Simulation summary

hybrid DFT (HSE06) run on KPt3Br7 (space group R3) finished: computed minimum vertical gap between the valence and conduction bands = 2.64 eV
r2SCAN+U run on RbCrF3 (space group P3121) finished: computed minimum vertical gap between the valence and conduction bands = 1.60 eV
hybrid DFT (HSE06) run on LiMo3Se3 (space group P-3) finished: computed minimum vertical gap between the valence and conduction bands = 0.30 eV
r2SCAN+U run on Ni2MnTeO6 (space group R3, rhombohedral) finished: computed minimum vertical gap between the valence and conduction bands = 1.69 eV